Computed values

Within PBEsol ΔSCF on r²SCAN+rVV10 geometries, a surface Zr atom (bonded to 6 O and H; 1.3 Å below the adsorbate-free surface's top heavy atom) beside reacted B2H6 (rearranged) on hydroxylated monoclinic ZrO₂(-111) surface (4.5 bridging OH/nm²) (adsorption density 0.75 nm⁻²) (remark: its lab check passed, but had no case like this; other products may be lower; less sure for a transition metal in a compound) is found to have a Zr 3d5/2 BE shift from the substrate signal of 0.37 eV.